Computed values

LaGaO$_3$(120)–AgMg(110) interface / r2SCAN+rVV10 (remark: this method failed its lab check) / interfacial cleavage energy: 1.29 J/m^2 / W$_{adh}$ (upper limit 2 × metal surface energy): 1.29 J/m^2 / contact angle: 80 deg
SrHfO$_3$(001)–Ni(001) interface / r2SCAN+rVV10 with HSE06 band edges / n-type SBH: 1.93 eV
Hf3W on amorphous SiO2 / r2SCAN with HSE06 band edges (remark: a learned potential made the glass; doubtful) / p-type SBH: 5.576 eV
hexagonal Cr$_2$AlC(0001) on tetragonal Y$_2$BiO$_2$(001) / r2SCAN+rVV10 / work of separation (WoS): 2.90 J/m^2 / shortest distance across the interface: 2.53 Å / contact potential difference Φ(Cr$_2$AlC) − Φ(Y$_2$BiO$_2$): -0.20 eV
YAl0.25In0.75O3/PbTiO3 on PbTiO3(001) / a dielectric-dependent hybrid with spin–orbit coupling / band offset VBM(YAl$_{0.25}$In$_{0.75}$O$_3$) − VBM(PbTiO$_3$): -0.858 eV / computed energy gap of YAl$_{0.25}$In$_{0.75}$O$_3$: 5.323 eV / computed energy gap of PbTiO$_3$: 2.467 eV
CdTe(001) contacted by Ta / r2SCAN with HSE06 band edges (remark: this method failed a lab check: a barrier's change between two contacts on one III–V crystal; this method failed a lab check: a barrier's change between two nitrides or other such compounds on Si or Ge) / n-type SBH: 0.58 eV / p-type SBH: 0.66 eV
LuNb on amorphous Al2O3 / r2SCAN with HSE06 band edges (remark: a learned potential made the glass; doubtful) / p-type SBH: 4.896 eV
P-4m2 HgCdTe2(001) [zincblende (100)] on Fd-3m Ge(100) / r2SCAN+rVV10 with HSE06 band edges / band offset VBM(HgCdTe$_2$) − VBM(Ge): -0.72 eV / band offset CBM(HgCdTe$_2$) − CBM(Ge): -0.96 eV